According to r²SCAN, the (01-18) Hf3CO surface [R3m, no. 160] has an E_surf of 1.90 J/m². According to r²SCAN, the (102) Ta4CN3 surface [Fmm2, no. 42] has an E_surf of 3.10 J/m².